Simulation summary

rev-vdW-DF2 gives CH3NCH2* on Si-terminated NbSi2(10-12) precovered with 13.7 Si*/nm² (lateral cell area: 1.53 nm²) (remark: this method missed its lab check on clean surfaces; the surface itself rearranges; the layer rearranges into a lower form than its reference) an adsorption energy (negative values indicate binding) of -1.92 eV and an E_ads − E_ads(clean surface), positive if weaker of -0.08 eV.
DFT-r2SCAN predicts that a vacant O site near the interface of SiO2 on both polar faces of Al0.25Ga0.75N (1.8 Å into the amorphous SiO2 from interface 2, the N face, (000-1), of Al0.25Ga0.75N against SiO2, at a site bonded to 1 Ga + 1 Si, Fermi level at the VBM of Al0.25Ga0.75N, against O2 molecules) (remark: one site in one model; the defect moves or rebonds away from this site; not converged with the cell's size; not checked against measurements) has a defect formation energy in charge state +2 of 0.86 eV and a defect formation energy in charge state +1 of 3.26 eV.
RPBE gives Mn at the Σ19 (331)[1-10] symmetric tilt CSL boundary in fcc Cu (areal solute density 0.9 atoms/nm²) (remark: the same calculation in r2SCAN missed its lab check) a minimum segregation energy over all sites, relative to the most stable bulk Cu site (negative if bound) of -0.15 eV.
HSE06-D3(BJ)//r2SCAN+rVV10 predicts that the reaction O-H* + AlBr3 → O-AlBr2* + HBr (first ligand exchange) on α-cristobalite SiO2(101) slab with 4.9 single Si–OH groups per square nanometer of surface (lateral cell size 1.63 nm²) has a theoretical thin-slab band gap including surface states before the reaction of 7.75 eV, a vacuum-referenced highest occupied level of the unreacted slab of -9.19 eV, a lowest unoccupied energy level of the starting slab with respect to vacuum of -1.44 eV, a theoretical thin-slab E_g including surface states after reaction and desorption of any gaseous byproduct of 6.63 eV, an E_HOMO (slab, vs. vacuum, after reaction, any gas product removed) of -8.38 eV and an energy of the slab's lowest unoccupied state relative to the vacuum level after reaction and removal of any gas-phase product of -1.75 eV.
DFT-PBEsol gives vacancy-compensated Ba-doped Pca2₁ Hf0.5Zr0.5O2, Ba on 3.12% of cation sites and vacancies on 1.56% of O sites ((001)-oriented film at -1% epitaxial strain, biaxial, one Zr16Hf15BaO63 special quasirandom structure, uniform switching through the t-phase) (remark: the same calculation in r2SCAN+rVV10 missed its lab check; real films switch at far lower fields) an ideal coercive field from the steepest point of the switching energy profile, forward of 12.3 MV/cm and an intrinsic coercive field for backward switching, from the steepest slope of the energy path of 4.7 MV/cm.
HSE06 ΔSCF on r2SCAN+rVV10 geometries predicts that an F atom (bonded to In of the surface) of reacted SF6 (split into F3S (with no bond to the surface), F (on In), F (on As) and F (on Ga)) on clean (110)-oriented In0.5Ga0.5As surface (0.69 nm⁻² coverage) (remark: its lab check passed, but had no case like this; the alloy is an ordered stand-in; other products may be lower) has an E_B(F 1s) (adsorbate-free surface E_vac = 0, calibrated to one experimental line) of 689.09 eV.
r2SCAN+rVV10 predicts that the reaction Ge-Se + H2O → Ge-OH + H-Se of one molecule with one Ge-Se bond in GeSe in non-crystalline form (at one 2.37 Å bond picked as typical, with the attacked Ge bonded to 2 Se and 2 Ge, and the leaving Se to 2 Ge at an angle of 107° to the bond, at the transition state) (remark: a learned potential made the glass; the highest of 2 saddles) has a q_Bader(attacked Ge) of 0.75 e, a Bader charge of the leaving selenium of -0.76 e, a QTAIM charge of the molecule's O atom of -1.28 e and a Bader effective charge of the H atom that undergoes transfer of 0.57 e.
DD-PBE0 gives H at an interstitial site in amorphous In-Ti oxide (In:Ti = 5:1 at. ratio) (site average, E_F at the conduction-band edge, referenced to ½H2) (remark: a learned potential made the glass; not checked against measurements; single trapped electrons weren't searched, and may be lower in hybrids) a formation energy in charge state +1 of -0.44 eV and a defect formation energy for q = -1, with only the hydride counted at q = -1 of 0.81 eV.
rev-vdW-DF2 gives F transfer to the surface (WF6* → WF5* + F*) on the Si-terminated (112) slab of tetragonal WSi2 with a preadsorbed Cl layer of 6.4 atoms nm⁻² (lateral cell area: 1.24 nm²) (remark: this method missed its lab check on clean surfaces' barriers; the layer has a lower arrangement that the search missed; the surface itself rearranges; may include a further rebuilding of the surface; it binds differently on the clean surface; the clean surface's value is doubtful) a transition-state destabilization relative to the clean surface, both energies referenced to the gas (positive = less stable) of 1.19 eV.
DFT-r2SCAN gives an isolated [100] nanowire with a diameter of 1.29 nm, made of titanium trialuminide (Al3Ti) (#139) (D0₂₂ structure, 32 atoms per repeat, Al24Ti8) (remark: magnetic here, unlike the bulk, perhaps spuriously) a mean relative bond-length change Δd/d_0 on relaxing the ideal bulk-truncated structure of -1.1 % and a maximum internuclear distance across the wire of 11.9 Å.
PBEsol on r2SCAN geometries predicts that Be_Pd in a-Pd80Si20 (site average) (remark: not checked against measurements; a learned potential made the glass; sites were chosen for an easy hop of the host's atom) has a vacancy-mediated migration barrier into an adjacent Pd vacancy of 0.55 eV.
DFT-r2SCAN gives F migration by the interstitial mechanism in Au (Fm-3m) (at the highest saddle for diffusion in three dimensions, F next to 7 Au) (remark: rough, from a coarse k-mesh) a V_rel of 18.1 Å^3.
r2SCAN-D4//ωB97X-D3(BJ) gives the gas-phase dissociative ionization e⁻ + SbCl3(PMe3) → SbCl2(PMe3)⁺ + Cl + 2 e⁻ (remark: not checked against measurements) a thermochemical threshold at 0 K of 9.25 eV.
r2SCAN+rVV10//rev-vdW-DF2 predicts that the reaction WH2Cp2(g) + 26 O3(g) → W(s) + 10 CO2(g) + 26 O2(g) + 6 H2O(g) (remark: this method missed its lab check, putting depositions too far uphill) has an electronic energy of reaction of -101.88 eV, a Gibbs free energy of reaction at 200 °C and 1 bar partial pressure of each gas of -111.67 eV, a Gibbs free energy of reaction at 300 °C and 1 bar partial pressure of each gas of -113.85 eV and a Gibbs free energy of reaction at 400 °C and 1 bar partial pressure of each gas of -115.97 eV.
r2SCAN+rVV10//rev-vdW-DF2 gives the reaction O2* → 2 O* on Rh(211) precovered with 1.7 (MeCp) per nm² (1.78 nm² cell) (remark: the same calculation in rev-vdW-DF2 missed its lab check on clean surfaces' barriers; the layer rearranges into a lower form than its reference; it may split as it lands; the layer has a lower arrangement that the search missed; counts from the reactant's rearranged layer; the top may be too high, as its layer is in a higher form than the reactant's; the slab's lower magnetic state isn't used) a transition-state energy relative to the adsorbed reactant of 0.27 eV.
DD-PBE0 on r2SCAN geometries gives an Co atom inserted into amorphous SrTiO3 (q = 0, cell-to-cell mean) (remark: not checked against measurements; a learned potential made the glass; charge or spin leaves the guest in some cells) an effective migration barrier over 10 Å, measured from the lowest site of 1.13 eV.
r2SCAN on HSE06 geometries gives a Si–vacancy defect pair (Si_Hf–V_Hf) in zircon-type hafnium silicate (charge -1, spin 1/2, about C1 symmetry, nucleus: O with 1 Si at 1.70 Å and 1 Hf at 2.36 Å, with the most spin) (remark: in a test radical the isotropic part was over 25% off the all-electron value) a ¹⁷O isotropic hyperfine coupling constant of -86.7 MHz and an A_dip(¹⁷O) (A∥ = A_iso + 2A_dip) of -117 MHz.
harmonic transition-state theory on r2SCAN+rVV10//rev-vdW-DF2 gives the reaction Ir(CH2CHCHCH2)(Cp)* → Ir(CH2CHCHCH2)* + (Cp)* on Ir(211) precovered with 7.7 NH per nm² (lateral cell area: 1.82 nm²) (remark: the same calculation in rev-vdW-DF2 missed its lab check on clean surfaces' barriers; may be too fast, as any rise to the separated fragments isn't counted) a log10 of the rate constant of the forward reaction in s⁻¹ at 200 °C of 2.2, a log10 of the rate constant of the forward reaction in s⁻¹ at 300 °C of 3.9 and a log10 of the rate constant of the forward reaction in s⁻¹ at 400 °C of 5.1.
DFT-r2SCAN predicts that InSb:Mg (F-43m, N_Mg = 4.5×10²⁰ cm⁻³, 3.12% of In sites) (regular array of uncharged dopant atoms, r2SCAN+rVV10-optimized cell of the undoped host, spin-orbit effects omitted) (remark: the same calculation in HSE06 missed its lab check) has a theoretical ΔE_g (undoped host, same hole density, jellium background) of 0.004 eV, an optical bandgap increase of the undoped host with as many holes in a homogeneous neutralizing background of 0.407 eV, a conductivity effective mass of the undoped host with an equal hole concentration in jellium of 0.377 mₑ and an unscreened plasma frequency ħω_p (undoped host, same hole density, compensating jellium) of 1.28 eV.
TASK gives V_Ga near the HfO2/(0001)-oriented GaN interface (6.1 Å deep in GaN from interface 1, the Ga-polar (0001) face of GaN in contact with HfO2, 4-fold N coordinated) (remark: one site in one model; the same calculation in HSE06 missed its lab check) an ε(0/-1) − E_VBM, GaN of 0.86 eV.
PBE0-D3(BJ)/SMD//B3LYP-D4 predicts that the aqueous reaction HCl + Al(NH2)2(NH3)(NHAl(NH2)2(NH3)) → AlCl(NH2)2(NH3) + Al(NH2)3(NH3) (undissociated molecules at 1 mol/L in pure water, no explicit solvent) (remark: checked against only a few measurements) has a Δ_rG(25 °C) of -95.5 kJ mol⁻¹.
DFT-r2SCAN predicts that a Ga atom (bonded to 4 O; 3.36 Å from the defect) at an O vacancy holding one H (charge +1; as H on metal; the missing O was bonded to 2 Ga and 1 Zn; nearest metals Ga at 1.8 Å, Ga at 1.8 Å, Zn at 2.6 Å, Zn at 3.2 Å and Ga at 3.4 Å) in amorphous In-Ga-Zn oxide (In:Ga:Zn = 1:3:6) (remark: not checked against measurements; a learned potential made the glass; without the cell's charged background, about 0.2 eV higher per unit of positive charge; with the core hole its sign may differ) has a Ga 1s binding energy shift without final-state effects, relative to the Ga average in the defect-free film of 0.69 eV and an initial-state ΔBE(Ga 1s) vs. the same atom without the defect of 0.15 eV.
LAK on r2SCAN geometries gives an In atom (with a share of the trapped electrons; neighbours O at 2.10, 2.18, 2.21 and 2.39 Å; nearest metal In at 2.92 Å; 1.88 Å from the defect) at an O vacancy (charge 0; the missing O was bonded to 4 In; nearest metals In at 1.9 Å, In at 2.2 Å, In at 2.3 Å, In at 2.7 Å and In at 3.9 Å) in amorphous indium gallium zinc oxide with an atomic ratio of In:Ga:Zn = 4:1:1 (remark: such values missed their lab check, which had only other elements; a learned potential made the glass; the sign means little, as η is near 1) a nuclear quadrupole interaction constant C_Q(¹¹⁵In) of -180 MHz and an electric field gradient asymmetry parameter of 0.94.
optB86b-vdW on r2SCAN geometries predicts that Be in solid solution in tantalum hemicarbide (Ta2C) (#164) (chemical potentials bounded by the elemental phases or spontaneous vacancy formation, competing compounds not considered) (remark: the same calculation in r2SCAN missed its lab check) has a Ta-rich equilibrium activation enthalpy of diffusion via V_Ta, with its most stable site as the zero of energy of 9.59 eV and an equilibrium E_a for Ta-vacancy-assisted diffusion from the ground-state site, C-rich of 7.34 eV.